Calculated properties

Crystal; Case; Theory; Remark; Result
SiO₂ (amorphous); reaction Si-O + NH3 → Si-NH2 + H-O of one molecule with one Si-O bond, at one 1.63 Å bond picked for a low transition state, with the attacked Si bonded to 4 O, and the leaving O to 2 Si at an angle of 143° to the bond, at the transition state; r2SCAN+rVV10; a learned potential made the glass; "ν_imag (rest of the glass frozen) 261 cm-1; r(Si_attacked–O_leaving) 2.39 angstrom; r(Si_attacked–N_molecule) 1.82 angstrom; distance between the attacking molecule's nitrogen and the transferring hydrogen 1.12 angstrom; distance between the leaving-group oxygen and the transferring hydrogen 1.45 angstrom"
a-InGaZnO₄; Zn atom (bonded to 4 O at 1.89 to 2.05 Å), defect-free, quenched sample 3; HSE06 on r2SCAN geometries; "such values missed their lab check; a learned potential made the glass"; ⁶⁷Zn quadrupole coupling constant (C_Q) 18.4 MHz
AlBr adsorbed on Mo(111); -; rev-vdW-DF2; "this method missed its lab check; some starts fell apart, so it may be short-lived"; "E_ads (negative if bound) -3.64 eV; E_form (ref. Al(s), HBr(g), H₂(g)) -3.26 eV"
silicon (100) surface, 2×1 dimer reconstruction, with one hydrogen atom on each dimer atom; reaction Si-H* + HfI4 → Si-I* + HfHI3, 1.18 nm² cell, gas at 10 Pa; transition-state theory on ωB97M-V//r2SCAN+rVV10; not checked against measurements; "Arrhenius activation energy of the gaseous product's desorption step, 250 °C 0.88 eV; decadic logarithm of the rate constant for release of the gaseous product from the surface in s⁻¹ at 250 °C 9.8"
unsupported 8-cation-layer (011) slab cleaved from ferroelectric o-HfO₂ (Pca21); polar axis c, with 1 × (O replaced by 2 F) on each face per 37 Å² cell; r2SCAN+rVV10; "not checked against measurements; it may have no barrier to the lower form; only metastable"; percentage change from bulk in the separation of cation layers 7 and 8 (labelled from the positively polarised face) -21.3 %
SiH2(NHtBu)2 adsorbed on Ru(0001), with a quarter layer of O in hcp hollows (2×2); coverage 0.57 per nm², intact; rev-vdW-DF2; at best metastable, as a reacted form is lower in r2SCAN+rVV10; shortest bond from adsorbate H to surface Ru 1.77 angstrom
W4 cluster on Ag(111); lowest flat-lying form; r2SCAN+rVV10; -; "minimum intra-cluster W-W bond length 2.35 angstrom; min. distance to a surface silver atom 2.77 angstrom; overall charge state of the cluster from Bader charge analysis 0.78 e; cluster-projected net spin moment, Hirshfeld scheme 0.0 μ_B; adhesion energy relative to the free cluster frozen in its supported geometry (positive = bound) 6.95 eV"